At the hybrid DFT (HSE06) level, Mg4CdHgSe6 [P1, #1] (remark: doubtful) shows a hole eff. mass (directional harmonic avg.) of 0.453 m₀.